DFT results

Q: What does a mean-field microkinetic model on optB88-vdW//rev-vdW-DF2 (worse than guessing on published processes) give for the Ir(acac)3–O2–NH3 thermal ALD process for Ir on Ir(111) (doses: 10 Pa for 2 s then 100 Pa for 10 s then 100 Pa for 10 s, with 5 s purges, acac: acetylacetonate) (remark: this model missed its lab check; the model has no sink for the precursor's carbon, so any that stays limits growth; etching; that may be false, as this functional puts deposition too far uphill; the outcome rests on a by-product's vapour pressure, which is very unsure; etching may be this functional's error)?
A: The net Ir deposition per ALD cycle at 400 °C is -1.5 atoms/nm².